Formula & Case & Functional & Remark & (0/-1) charge transition level above the VBM of amorphous InGaZnO4 [eV] \\
\hline
missing O atom with N added, near the boundary of amorphous SiO2 on amorphous InGaZnO4 (model 2) & within non-crystalline InGaZnO4, 6.6 Å from interface no. 1 & HSE06 & one site in one model; a metastable level; this method missed its lab check & 1.24 \\